DFT results

* rock-salt ThP(100)/tetragonal TeO2(101) interface: r2SCAN+rVV10 with HSE06 band edges (remark: this method failed a lab check: a barrier's change between two metals on one substrate) electron barrier 0.81 eV, hole barrier 3.32 eV
* Ru2Si deposited on GaAs(110): r2SCAN with HSE06 band edges (remark: this method failed a lab check: a barrier's change between two contacts on one III–V crystal; this method failed a lab check: a barrier's change between two nitrides or other such compounds on Si or Ge) electron barrier 0.54 eV, hole barrier 0.68 eV